Computed values

Task: estimate the RPBE result for MeOH adsorbed on Mo(110), with half a layer of O in threefold hollows (2×1) (coverage 0.89 per nm², intact).
Answer: shortest bond from adsorbate O to surface Mo 2.51 Å